Relaxed structures from a DFT study of SiCl4 adsorbed on Si-terminated CoSi2(111) precovered with 2.7 Me-amd per nm²

They can include metastable forms and reference structures, such as a clean host or a free molecule. Learned potentials proposed many of the starting structures, and made any amorphous part.

A slab (C16Cl4Co48H36N8Si97), relaxed in rev-vdW-DF2 with the first 72 atoms held:
209
Lattice="13.1029 0 0 -6.5515 11.3475 0 0 0 32.5" pbc="T T F"
Si 4.368 0 6
Si 10.919 0 6
Si 1.092 1.891 6
Si 7.643 1.891 6
Si -2.184 3.783 6
Si 4.368 3.783 6
Si 1.092 5.674 6
Si 7.643 5.674 6
Si -2.184 7.565 6
Si 4.368 7.565 6
Si -5.46 9.456 6
Si 1.092 9.456 6
Co 2.184 0 6.772
Co 8.735 0 6.772
Co -1.092 1.891 6.772
Co 5.46 1.891 6.772
Co 2.184 3.783 6.772
Co 8.735 3.783 6.772
Co -1.092 5.674 6.772
Co 5.459 5.674 6.772
Co -4.368 7.565 6.772
Co 2.184 7.565 6.772
Co -1.092 9.456 6.772
Co 5.459 9.456 6.772
Si 0 0 7.544
Si 6.551 0 7.544
Si 3.276 1.891 7.544
Si 9.827 1.891 7.544
Si 0 3.783 7.544
Si 6.551 3.783 7.544
Si -3.276 5.674 7.544
Si 3.276 5.674 7.544
Si 0 7.565 7.544
Si 6.551 7.565 7.544
Si -3.276 9.456 7.544
Si 3.276 9.456 7.544
Si 2.184 0 9.088
Si 8.735 0 9.088
Si -1.092 1.891 9.088
Si 5.46 1.891 9.088
Si 2.184 3.783 9.088
Si 8.735 3.783 9.088
Si -1.092 5.674 9.088
Si 5.459 5.674 9.088
Si -4.368 7.565 9.088
Si 2.184 7.565 9.088
Si -1.092 9.456 9.088
Si 5.459 9.456 9.088
Co 0 0 9.861
Co 6.551 0 9.861
Co 3.276 1.891 9.861
Co 9.827 1.891 9.861
Co 0 3.783 9.861
Co 6.551 3.783 9.861
Co -3.276 5.674 9.861
Co 3.276 5.674 9.861
Co 0 7.565 9.861
Co 6.551 7.565 9.861
Co -3.276 9.456 9.861
Co 3.276 9.456 9.861
Si 4.368 0 10.633
Si 10.919 0 10.633
Si 1.092 1.891 10.633
Si 7.643 1.891 10.633
Si -2.184 3.783 10.633
Si 4.368 3.783 10.633
Si 1.092 5.674 10.633
Si 7.643 5.674 10.633
Si -2.184 7.565 10.633
Si 4.368 7.565 10.633
Si -5.46 9.456 10.633
Si 1.092 9.456 10.633
Si 0.019 0.014 12.178
Si 6.561 0.008 12.176
Si 3.298 1.88 12.171
Si 9.826 1.881 12.176
Si -0.019 3.785 12.17
Si 6.526 3.784 12.182
Si -3.271 5.701 12.181
Si 3.281 5.687 12.173
Si 0.009 7.551 12.181
Si 6.557 7.552 12.175
Si -3.274 9.457 12.176
Si 3.257 9.46 12.178
Co 1.117 1.929 12.946
Co 7.645 1.904 12.943
Co 10.886 3.795 12.942
Co 1.101 5.642 12.946
Co 7.646 5.659 12.943
Co 4.384 7.583 12.944
Co 7.637 9.443 12.925
Co 4.384 11.336 12.934
Co 4.333 3.793 12.963
Co -2.165 7.595 12.967
Co 1.066 9.456 12.968
Co -2.162 11.323 12.972
Si 2.184 0 13.641
Si -1.09 1.899 13.636
Si 8.745 0.006 13.682
Si 5.457 1.897 13.667
Si -1.093 5.671 13.689
Si 5.455 5.677 13.701
Si 2.188 7.562 13.655
Si 8.733 7.555 13.707
Si 5.47 9.465 13.739
Si 2.188 3.786 13.787
Si 8.717 3.775 13.758
Si -1.08 9.46 13.815
Si 1.156 1.927 15.25
Si 10.846 3.776 15.228
Si 1.106 5.632 15.233
Si 7.652 5.627 15.228
Si 4.388 7.622 15.23
Si 7.633 9.42 15.205
Si 4.402 11.32 15.244
Si 7.654 1.897 15.261
Si 4.314 3.773 15.271
Si -2.16 7.603 15.257
Si 1.056 9.497 15.298
Si -2.131 11.294 15.298
Co -1.066 1.892 15.899
Co 5.449 1.869 15.935
Co 2.165 7.58 15.921
Co -4.34 11.318 15.902
Co 8.776 0.009 15.962
Co -1.111 5.66 15.999
Co 5.448 5.69 16.012
Co 8.733 7.517 16.033
Co 5.503 9.48 16.134
Co 8.683 3.77 16.162
Co 2.179 3.807 16.325
Co -1.08 9.448 16.38
Si 0.065 0.088 16.545
Si 6.432 3.747 16.611
Si -0.112 3.766 16.567
Si 3.319 5.786 16.591
Si 0.054 7.468 16.573
Si -3.373 9.44 16.584
Si 6.617 0.061 16.747
Si 3.291 1.834 16.7
Si 9.859 1.871 16.662
Si -3.234 5.689 16.686
Si 6.574 7.503 16.663
Si 3.281 9.477 16.681
N 5.899 8.689 18.02
N 9.154 4.459 18.068
N 2.018 3.857 18.344
H 1.152 5.773 18.349
H 7.511 5.752 18.308
H -5.276 9.49 18.321
N 10.251 2.422 18.428
H -2.211 7.569 18.395
N 3.599 8.821 18.442
N -1.07 9.332 18.412
N 3.068 1.817 18.515
H 7.537 1.835 18.624
H -2.673 11.26 18.586
N 0.065 11.324 18.579
H 10.945 0.502 18.831
C 9.995 3.647 18.832
C 4.77 8.341 18.785
H 1.56 9.002 18.793
C 8.168 5.14 18.94
C 6.922 9.284 18.909
C 2.454 2.859 19.101
C 1.424 4.982 19.059
C -1.703 8.219 19.118
C -0.487 10.252 19.174
C 3.463 0.65 19.282
C 7.244 1.049 19.335
C 11.018 1.507 19.275
H -1.019 1.784 19.307
C 2.447 8.636 19.322
H 6.544 10.232 19.332
H 7.55 4.393 19.469
H 0.503 4.694 19.598
H 2.283 7.579 19.573
H 8.652 5.808 19.673
H -0.964 7.599 19.663
H 7.199 8.603 19.732
H 2.598 0.176 19.78
H 2.128 5.408 19.799
H 4.218 6.568 19.821
H -2.463 8.573 19.842
H 8.153 0.71 19.863
H 4.228 0.896 20.038
H 5.932 6.997 19.996
C 4.918 7.41 19.953
H 6.548 1.502 20.064
C 10.591 4.179 20.104
H -2.437 5.273 20.06
H 10.603 1.487 20.294
H -1.504 3.766 20.25
H 2.593 9.211 20.252
C 2.282 2.894 20.598
C -0.447 10.105 20.674
H 1.231 3.075 20.868
H 4.688 7.896 20.915
H 2.868 3.72 21.033
H 9.992 3.907 20.991
H -0.057 9.117 20.958
H 2.6 1.964 21.076
H -1.46 10.178 21.102
H 0.179 10.87 21.145
Cl 4.261 10.55 22.263
Cl -5.495 10.743 22.29
Cl -0.792 2.1 23.012
Si 12.438 0.058 23.186
Cl 5.896 10.887 25.166

A slab (C16Cl4Co48H36N8Si97), relaxed in rev-vdW-DF2 with the first 72 atoms held:
209
Lattice="13.1029 0 0 -6.5515 11.3475 0 0 0 32.5" pbc="T T F"
Si 4.368 0 6
Si 10.919 0 6
Si 1.092 1.891 6
Si 7.643 1.891 6
Si -2.184 3.783 6
Si 4.368 3.783 6
Si 1.092 5.674 6
Si 7.643 5.674 6
Si -2.184 7.565 6
Si 4.368 7.565 6
Si -5.46 9.456 6
Si 1.092 9.456 6
Co 2.184 0 6.772
Co 8.735 0 6.772
Co -1.092 1.891 6.772
Co 5.46 1.891 6.772
Co 2.184 3.783 6.772
Co 8.735 3.783 6.772
Co -1.092 5.674 6.772
Co 5.459 5.674 6.772
Co -4.368 7.565 6.772
Co 2.184 7.565 6.772
Co -1.092 9.456 6.772
Co 5.459 9.456 6.772
Si 0 0 7.544
Si 6.551 0 7.544
Si 3.276 1.891 7.544
Si 9.827 1.891 7.544
Si 0 3.783 7.544
Si 6.551 3.783 7.544
Si -3.276 5.674 7.544
Si 3.276 5.674 7.544
Si 0 7.565 7.544
Si 6.551 7.565 7.544
Si -3.276 9.456 7.544
Si 3.276 9.456 7.544
Si 2.184 0 9.088
Si 8.735 0 9.088
Si -1.092 1.891 9.088
Si 5.46 1.891 9.088
Si 2.184 3.783 9.088
Si 8.735 3.783 9.088
Si -1.092 5.674 9.088
Si 5.459 5.674 9.088
Si -4.368 7.565 9.088
Si 2.184 7.565 9.088
Si -1.092 9.456 9.088
Si 5.459 9.456 9.088
Co 0 0 9.861
Co 6.551 0 9.861
Co 3.276 1.891 9.861
Co 9.827 1.891 9.861
Co 0 3.783 9.861
Co 6.551 3.783 9.861
Co -3.276 5.674 9.861
Co 3.276 5.674 9.861
Co 0 7.565 9.861
Co 6.551 7.565 9.861
Co -3.276 9.456 9.861
Co 3.276 9.456 9.861
Si 4.368 0 10.633
Si 10.919 0 10.633
Si 1.092 1.891 10.633
Si 7.643 1.891 10.633
Si -2.184 3.783 10.633
Si 4.368 3.783 10.633
Si 1.092 5.674 10.633
Si 7.643 5.674 10.633
Si -2.184 7.565 10.633
Si 4.368 7.565 10.633
Si -5.46 9.456 10.633
Si 1.092 9.456 10.633
Si -0.002 0.031 12.171
Si 6.568 0.005 12.169
Si 3.285 1.906 12.168
Si 9.808 1.914 12.191
Si -0.009 3.808 12.169
Si 6.509 3.766 12.176
Si 3.25 5.635 12.184
Si -3.263 5.67 12.178
Si 0.003 7.531 12.181
Si 6.553 7.569 12.166
Si -3.234 9.448 12.18
Si 3.269 9.464 12.172
Co 4.416 0.032 12.942
Co 10.91 0.011 12.934
Co 1.097 1.953 12.928
Co 7.637 5.662 12.898
Co 4.36 7.558 12.906
Co 1.081 9.449 12.919
Co -5.451 9.463 12.918
Co 7.608 1.893 12.978
Co 4.338 3.747 13.05
Co -2.166 3.804 12.97
Co 1.067 5.639 13.039
Co -2.167 7.532 12.998
Si 2.195 0.016 13.558
Si 5.454 5.676 13.62
Si 2.183 7.559 13.628
Si 8.73 7.561 13.65
Si 8.725 0 13.694
Si 12.011 1.888 13.705
Si 8.721 3.785 13.664
Si -1.091 9.444 13.698
Si 5.461 9.464 13.651
Si 5.467 1.903 13.84
Si 2.181 3.798 13.848
Si -1.093 5.665 13.85
Si 4.435 0.015 15.24
Si 1.089 1.904 15.206
Si 7.643 5.68 15.184
Si 4.371 7.603 15.207
Si -5.452 9.462 15.226
Si 1.066 9.459 15.213
Si 4.334 11.339 15.24
Si 7.603 1.905 15.304
Si 10.918 3.761 15.266
Si -2.153 7.518 15.332
Si 4.367 3.791 15.375
Si 1.084 5.674 15.372
Co 2.232 0.05 15.786
Co 8.747 3.779 15.943
Co 5.473 5.708 15.869
Co -4.355 7.569 15.932
Co 2.182 7.6 15.876
Co 5.464 9.488 15.943
Co 8.7 0.012 16
Co 12.045 1.808 16.037
Co -1.156 9.451 16.003
Co 5.47 1.901 16.391
Co 2.172 3.799 16.374
Co -1.085 5.625 16.376
Si 3.23 1.816 16.516
Si 9.832 1.88 16.646
Si -0.053 3.651 16.589
Si 9.703 5.68 16.619
Si 6.548 7.569 16.574
Si 3.279 9.457 16.617
Si 6.59 3.888 16.692
Si 3.325 5.781 16.664
Si 0.042 7.62 16.708
Si -3.416 9.543 16.703
Si 0.029 11.228 16.654
Si -6.381 11.266 16.717
N 5.481 1.862 18.427
N 2.22 3.767 18.41
H 10.794 3.842 18.438
N -1.091 5.559 18.414
H 4.297 0.133 18.455
H 1.03 2.042 18.473
N 6.59 3.88 18.516
N 3.371 5.762 18.49
N 0.114 7.519 18.532
H 4.213 7.67 18.519
N -4.005 9.564 18.509
N -6.074 10.792 18.522
H 7.472 5.768 18.593
H 1.157 9.319 18.56
H 11.922 0.684 18.784
H -2.127 8.71 18.763
C 6.069 2.807 19.146
C -1.793 4.503 19.145
C 2.826 4.706 19.124
C -0.498 6.489 19.149
C -5.142 10.003 19.094
C 4.896 0.732 19.151
C 1.616 2.665 19.158
C 4.025 6.841 19.218
C 7.296 4.911 19.261
C 0.724 8.609 19.279
C -3.069 8.783 19.329
C 5.895 11.242 19.346
H -3.432 7.753 19.5
H 5.17 10.429 19.522
H 5.673 0.072 19.579
H 2.375 2.014 19.63
H 8.277 4.554 19.622
H 4.997 6.53 19.637
H -1.102 3.876 19.739
Cl 8.838 0.389 19.779
H -2.553 4.92 19.831
H 1.543 8.26 19.93
H -0.013 9.154 19.894
H 4.227 1.06 19.967
H 0.934 3.027 19.95
H 3.391 7.231 20.031
H 6.709 5.268 20.124
H 12.776 0.317 20.31
H -2.858 9.269 20.295
C -5.407 9.52 20.505
C 6.2 2.746 20.647
C 2.908 4.61 20.628
H 8.046 8.487 20.626
C -0.541 6.438 20.656
H 6.629 9.54 20.743
H 7.244 2.936 20.938
H 3.143 3.584 20.941
H 3.669 5.281 21.037
H -0.343 5.422 21.024
H -1.547 6.713 21.019
H 5.904 1.778 21.057
H 5.59 3.528 21.126
H 1.942 4.873 21.09
H 0.179 7.124 21.113
H -4.883 10.137 21.253
Si 2.428 11.335 21.768
Cl 3.67 9.732 22.103
Cl 0.591 10.859 22.557
Cl 9.721 1.614 22.776

A slab (C16Cl4Co48H36N8Si97), relaxed in rev-vdW-DF2 with the first 72 atoms held:
209
Lattice="13.1029 0 0 -6.5515 11.3475 0 0 0 32.5" pbc="T T F"
Si 4.368 0 6
Si 10.919 0 6
Si 1.092 1.891 6
Si 7.643 1.891 6
Si -2.184 3.783 6
Si 4.368 3.783 6
Si 1.092 5.674 6
Si 7.643 5.674 6
Si -2.184 7.565 6
Si 4.368 7.565 6
Si -5.46 9.456 6
Si 1.092 9.456 6
Co 2.184 0 6.772
Co 8.735 0 6.772
Co -1.092 1.891 6.772
Co 5.46 1.891 6.772
Co 2.184 3.783 6.772
Co 8.735 3.783 6.772
Co -1.092 5.674 6.772
Co 5.459 5.674 6.772
Co -4.368 7.565 6.772
Co 2.184 7.565 6.772
Co -1.092 9.456 6.772
Co 5.459 9.456 6.772
Si 0 0 7.544
Si 6.551 0 7.544
Si 3.276 1.891 7.544
Si 9.827 1.891 7.544
Si 0 3.783 7.544
Si 6.551 3.783 7.544
Si -3.276 5.674 7.544
Si 3.276 5.674 7.544
Si 0 7.565 7.544
Si 6.551 7.565 7.544
Si -3.276 9.456 7.544
Si 3.276 9.456 7.544
Si 2.184 0 9.088
Si 8.735 0 9.088
Si -1.092 1.891 9.088
Si 5.46 1.891 9.088
Si 2.184 3.783 9.088
Si 8.735 3.783 9.088
Si -1.092 5.674 9.088
Si 5.459 5.674 9.088
Si -4.368 7.565 9.088
Si 2.184 7.565 9.088
Si -1.092 9.456 9.088
Si 5.459 9.456 9.088
Co 0 0 9.861
Co 6.551 0 9.861
Co 3.276 1.891 9.861
Co 9.827 1.891 9.861
Co 0 3.783 9.861
Co 6.551 3.783 9.861
Co -3.276 5.674 9.861
Co 3.276 5.674 9.861
Co 0 7.565 9.861
Co 6.551 7.565 9.861
Co -3.276 9.456 9.861
Co 3.276 9.456 9.861
Si 4.368 0 10.633
Si 10.919 0 10.633
Si 1.092 1.891 10.633
Si 7.643 1.891 10.633
Si -2.184 3.783 10.633
Si 4.368 3.783 10.633
Si 1.092 5.674 10.633
Si 7.643 5.674 10.633
Si -2.184 7.565 10.633
Si 4.368 7.565 10.633
Si -5.46 9.456 10.633
Si 1.092 9.456 10.633
Si 6.546 0.007 12.175
Si 13.091 0.009 12.175
Si 3.288 1.906 12.179
Si 9.841 1.914 12.181
Si 0.009 3.772 12.172
Si 6.554 3.77 12.179
Si 3.26 5.678 12.181
Si 9.806 5.66 12.172
Si 0.013 7.583 12.17
Si 6.552 7.569 12.175
Si -3.269 9.435 12.178
Si 3.299 9.446 12.182
Co 10.909 0.013 12.945
Co 1.102 1.872 12.949
Co 7.657 1.885 12.942
Co 1.058 5.685 12.945
Co -2.162 7.522 12.948
Co -5.465 9.476 12.924
Co 1.121 9.48 12.94
Co -2.199 11.341 12.935
Co -2.158 3.805 12.963
Co 4.377 3.808 12.965
Co 7.61 5.67 12.968
Co 4.386 7.542 12.968
Si -4.368 7.567 13.629
Si -1.085 9.451 13.634
Si -1.083 1.898 13.71
Si 5.462 1.886 13.679
Si 2.179 3.785 13.652
Si 8.742 3.784 13.672
Si 2.181 7.57 13.688
Si 5.454 9.47 13.709
Si -4.361 11.339 13.742
Si 8.741 0.021 13.755
Si -1.09 5.665 13.789
Si 5.456 5.664 13.811
Si 10.879 0.016 15.23
Si 1.131 1.842 15.239
Si 1.05 5.675 15.231
Si 1.125 9.52 15.224
Si 7.617 9.486 15.202
Si -2.218 11.331 15.246
Si 7.651 1.881 15.262
Si -2.157 3.823 15.273
Si 4.422 3.791 15.295
Si 7.575 5.65 15.294
Si -2.181 7.482 15.25
Si 4.388 7.524 15.255
Co 2.209 3.787 15.916
Co 8.731 3.805 15.945
Co 8.695 7.556 15.885
Co -1.102 9.427 15.897
Co -1.069 1.888 16.026
Co 5.453 1.855 15.958
Co 2.181 7.58 15.997
Co 5.422 9.483 16.038
Co -4.365 11.288 16.143
Co 8.752 0.045 16.157
Co -1.065 5.653 16.328
Co 5.448 5.664 16.366
Si -3.228 9.352 16.532
Si 9.856 2.007 16.62
Si 0.083 3.687 16.608
Si 3.166 5.671 16.574
Si 0.042 7.665 16.56
Si 6.584 7.653 16.566
Si 13.049 0.015 16.678
Si 3.289 1.879 16.669
Si 6.58 3.699 16.744
Si 9.774 5.695 16.702
Si 3.263 9.406 16.675
Si -0.031 11.333 16.656
N 2.552 10.62 18.067
N -5.191 11.31 18.06
H 11.021 0.111 18.32
H 1.148 5.556 18.34
N -0.92 5.916 18.336
H 7.599 9.235 18.264
N 2.626 1.897 18.442
N 5.362 5.731 18.404
H 4.381 7.587 18.381
N 0.24 10.721 18.424
N -3.214 6.045 18.499
H 7.683 2.032 18.628
N 6.529 3.757 18.576
H 7.827 6.236 18.613
C 1.691 1.066 18.847
H 3.863 3.524 18.787
C 1.425 10.32 18.832
H -1.768 11.101 18.805
C -5.279 10.097 18.905
C 3.649 11.087 18.948
C 0.353 5.812 19.052
C -2.002 6.152 19.069
C 4.711 6.835 19.108
C 5.884 4.778 19.169
C 7.132 2.672 19.334
C 3.067 2.985 19.313
C 8.691 6.278 19.286
H -1.245 9.474 19.299
C -0.944 10.533 19.264
H -4.311 9.92 19.41
H 2.256 3.698 19.521
H 0.652 6.758 19.537
H 9.84 0.565 19.582
H 4.046 10.279 19.586
H 3.818 6.498 19.67
H 7.023 10.17 19.659
H 6.373 2.049 19.84
H 0.309 5.017 19.82
H 5.401 7.334 19.815
H 8.691 7.277 19.758
Cl 10.934 3.068 19.954
H 7.854 3.044 20.08
H 8.57 5.512 20.072
H 2.458 8.9 20.062
C 1.587 9.567 20.123
H 0.023 0.774 20.166
C 0.996 1.28 20.16
H 0.828 2.353 20.325
H 3.456 2.582 20.265
H 0.697 8.959 20.33
H -0.763 10.909 20.284
C -1.941 6.578 20.514
H -2.278 7.626 20.597
C 5.759 4.832 20.671
H -0.936 6.507 20.936
H 1.587 0.902 21.012
H 4.707 4.956 20.967
H 1.738 10.246 20.98
H 6.149 3.929 21.149
H 6.305 5.699 21.077
H -2.622 5.982 21.138
Si 10.92 2.875 21.973
Cl 10.911 0.892 22.491
Cl -0.524 3.75 22.802
Cl 9.246 3.752 22.777

A slab (C16Cl4Co48H36N8Si97), relaxed in rev-vdW-DF2 with the first 72 atoms held:
209
Lattice="13.1029 0 0 -6.5515 11.3475 0 0 0 32.5" pbc="T T F"
Si 4.368 0 6
Si 10.919 0 6
Si 1.092 1.891 6
Si 7.643 1.891 6
Si -2.184 3.783 6
Si 4.368 3.783 6
Si 1.092 5.674 6
Si 7.643 5.674 6
Si -2.184 7.565 6
Si 4.368 7.565 6
Si -5.46 9.456 6
Si 1.092 9.456 6
Co 2.184 0 6.772
Co 8.735 0 6.772
Co -1.092 1.891 6.772
Co 5.46 1.891 6.772
Co 2.184 3.783 6.772
Co 8.735 3.783 6.772
Co -1.092 5.674 6.772
Co 5.459 5.674 6.772
Co -4.368 7.565 6.772
Co 2.184 7.565 6.772
Co -1.092 9.456 6.772
Co 5.459 9.456 6.772
Si 0 0 7.544
Si 6.551 0 7.544
Si 3.276 1.891 7.544
Si 9.827 1.891 7.544
Si 0 3.783 7.544
Si 6.551 3.783 7.544
Si -3.276 5.674 7.544
Si 3.276 5.674 7.544
Si 0 7.565 7.544
Si 6.551 7.565 7.544
Si -3.276 9.456 7.544
Si 3.276 9.456 7.544
Si 2.184 0 9.088
Si 8.735 0 9.088
Si -1.092 1.891 9.088
Si 5.46 1.891 9.088
Si 2.184 3.783 9.088
Si 8.735 3.783 9.088
Si -1.092 5.674 9.088
Si 5.459 5.674 9.088
Si -4.368 7.565 9.088
Si 2.184 7.565 9.088
Si -1.092 9.456 9.088
Si 5.459 9.456 9.088
Co 0 0 9.861
Co 6.551 0 9.861
Co 3.276 1.891 9.861
Co 9.827 1.891 9.861
Co 0 3.783 9.861
Co 6.551 3.783 9.861
Co -3.276 5.674 9.861
Co 3.276 5.674 9.861
Co 0 7.565 9.861
Co 6.551 7.565 9.861
Co -3.276 9.456 9.861
Co 3.276 9.456 9.861
Si 4.368 0 10.633
Si 10.919 0 10.633
Si 1.092 1.891 10.633
Si 7.643 1.891 10.633
Si -2.184 3.783 10.633
Si 4.368 3.783 10.633
Si 1.092 5.674 10.633
Si 7.643 5.674 10.633
Si -2.184 7.565 10.633
Si 4.368 7.565 10.633
Si -5.46 9.456 10.633
Si 1.092 9.456 10.633
Si 0.001 0.03 12.171
Si 6.571 0.003 12.169
Si 3.288 1.905 12.168
Si 9.81 1.912 12.191
Si -0.006 3.805 12.169
Si 6.512 3.764 12.176
Si 3.253 5.633 12.184
Si -3.259 5.668 12.179
Si 0.006 7.529 12.182
Si 6.556 7.567 12.166
Si -3.23 9.447 12.18
Si 3.272 9.463 12.173
Co 4.42 0.031 12.943
Co 10.912 0.01 12.934
Co 1.101 1.951 12.928
Co 7.639 5.66 12.898
Co 4.364 7.556 12.906
Co 1.083 9.448 12.919
Co -5.448 9.462 12.916
Co 7.611 1.891 12.979
Co -2.163 3.8 12.97
Co 1.071 5.636 13.039
Co -2.163 7.53 12.997
Co 4.341 3.746 13.052
Si 2.198 0.014 13.559
Si 5.458 5.675 13.621
Si 2.186 7.558 13.626
Si 8.733 7.56 13.648
Si -1.088 1.885 13.706
Si 8.725 3.784 13.663
Si -1.087 9.442 13.698
Si 5.465 9.462 13.65
Si 2.177 11.346 13.696
Si 5.471 1.902 13.842
Si 2.185 3.795 13.849
Si -1.089 5.661 13.849
Si 4.442 0.011 15.242
Si 1.097 1.897 15.207
Si 7.65 5.677 15.184
Si 4.379 7.601 15.207
Si -5.446 9.457 15.224
Si 1.071 9.455 15.213
Si 4.338 11.335 15.239
Si 7.609 1.902 15.304
Si 10.926 3.754 15.266
Si -2.147 7.513 15.331
Si 4.374 3.789 15.377
Si 1.09 5.669 15.372
Co 2.241 0.043 15.786
Co 8.756 3.775 15.942
Co 5.481 5.707 15.87
Co -4.348 7.566 15.93
Co 2.189 7.596 15.874
Co 5.471 9.486 15.941
Co 8.705 0.008 16.003
Co 12.053 1.8 16.039
Co -1.15 9.445 16.004
Co 5.478 1.901 16.397
Co 2.18 3.795 16.378
Co -1.079 5.619 16.372
Si 3.237 1.809 16.519
Si -0.045 3.643 16.588
Si 9.711 5.677 16.616
Si 6.558 7.572 16.577
Si 3.285 9.452 16.615
Si 9.838 1.876 16.651
Si 6.598 3.889 16.693
Si 3.332 5.779 16.663
Si 0.048 7.614 16.703
Si -3.412 9.536 16.712
Si 0.034 11.224 16.653
Si -6.368 11.256 16.724
N 5.51 1.86 18.431
N 2.243 3.763 18.414
H 10.791 3.843 18.44
N -1.069 5.541 18.41
H 4.322 0.134 18.47
H 1.006 2.071 18.494
N 6.616 3.878 18.517
N 3.391 5.758 18.488
N 0.131 7.505 18.526
H 4.193 7.684 18.529
N -3.98 9.581 18.522
N -6.046 10.81 18.529
H 7.485 5.772 18.595
H -2.385 8.245 18.648
H 1.11 9.339 18.556
H 11.661 0.209 18.659
C 6.112 2.797 19.148
C -1.763 4.481 19.143
C 2.867 4.692 19.123
C -0.46 6.463 19.143
C -5.034 10.158 19.138
C 4.933 0.728 19.159
C 1.647 2.658 19.164
C 4.055 6.833 19.213
C 7.331 4.907 19.257
C 0.739 8.594 19.273
C -3.083 8.745 19.334
C 5.887 11.184 19.342
H 5.716 0.064 19.57
H 2.412 1.972 19.575
H 8.322 4.554 19.592
H 5.052 6.533 19.579
H -1.062 3.83 19.699
Cl 8.881 0.322 19.812
H -2.492 4.896 19.863
H -3.635 7.968 19.889
H 1.6 8.257 19.875
H 0.012 9.095 19.937
H 5.48 10.321 19.888
H 4.281 1.055 19.99
H 1.02 3.016 20
H -2.479 9.341 20.042
H 12.663 0.651 20.054
H 6.761 5.248 20.137
H 3.45 7.186 20.064
C 6.28 2.717 20.644
C 3.001 4.577 20.621
C -0.461 6.393 20.649
C -5.122 10.003 20.64
H 7.329 2.917 20.911
H 3.198 3.539 20.917
H 7.444 9.072 20.899
H 6.008 1.739 21.045
H 3.813 5.206 21.001
H -0.297 5.365 20.999
H -1.439 6.713 21.049
H 2.071 4.888 21.127
H 0.307 7.04 21.088
H -4.13 9.951 21.1
H -5.667 10.833 21.101
H 5.671 3.482 21.152
Si 2.475 11.258 21.799
Cl 3.688 9.633 22.121
Cl 0.633 10.812 22.595
Cl 9.808 1.517 22.807
